| Compound | Symmetry | Theory | Remark | net spin moment [Bohr magnetons per atom] |
|---|---|---|---|---|
| V2SeBr3 | Ima2 | r²SCAN+U | the magnetic order is undecided | 0.83 |
| scandium manganese gallium germanide ScMn6Ga2Ge4 | P6/mmm, hexagonal | PBE | - | 0.83 |
| lanthanum gadolinium rhodium telluride LaGdRhTe3 | Cmcm, orthorhombic | r2SCAN | - | 0.00 |
| ordered Hf0.5Ti0.5O2 | Cmmm, orthorhombic | r²SCANh | - | 0.00 |
| Tl3ScCl6 | P21/c | r²SCAN+rVV10 | - | 0.00 |
| TaOsSi | Ima2 | PBE | - | 0.00 |
| TaOI2 | C2/m, monoclinic | r²SCAN+rVV10 | - | 0.00 |
| intermetallic NaCaAl4 | R3m, rhombohedral | r2SCAN | - | 0.00 |
| XeF4 | P21/c | r²SCAN+D4 | - | 0.00 |
| cotunnite-type PbBr2 | - | r²SCAN+rVV10 | - | 0.00 |
| KGeBr3 | Cmcm, orthorhombic | r²SCAN+rVV10 | - | 0.00 |
| MgAs2O4 | P21 | PBE | - | 0.00 |
| Li2Mn2(SO4)3 | I-4, tetragonal | r²SCAN+U | - | 0.00 |
| rubidium iron oxide Rb13Fe4O17 | P1, triclinic | r²SCAN+U | the magnetic order is undecided | 0.32 |
| lutetium cadmium niobium oxide LuCd2NbO6 | R3, rhombohedral | HSE06 | - | 0.00 |
| cesium arsenide Cs3As | P6_3/mmc, hexagonal | r²SCAN+rVV10 | - | 0.00 |
| intermetallic CaCu2Sn2 | C2/m, monoclinic | r2SCAN | - | 0.00 |
| SrYb4Si5O17 | P2_1/m, monoclinic | r2SCAN | the magnetic order is undecided | 0.00 |
| K4(B3H8)2(B12H12) | C2/m, monoclinic | r2SCAN | - | 0.00 |
| CaLaSi | I4/mmm | r2SCAN | - | 0.00 |
| strontium titanium fluoride SrTiF6 | Fm-3m, cubic | r²SCAN+U | - | 0.00 |
| yttrium iron aluminum oxide Y2FeAlO6 | P2_1/c, monoclinic | r²SCAN+U | - | 0.00 |
| Ta4AlGe | I422 | PBE | - | 0.00 |
| RuPd2Be2 | I4/mmm | r2SCAN | - | 0.12 |